Calculated properties

[HSE06] MnNbTa (space group Ima2, No. 46): D(E) averaged from about 0.4 eV below to about 0.4 eV above E_F = 0.698 states/eV per atom, ω_max(Γ) of the simulation cell = 336.2 cm⁻¹, alloy formation enthalpy from the I4/mcm parent compounds Nb2Mn and Ta2Mn = 279.1 meV atom⁻¹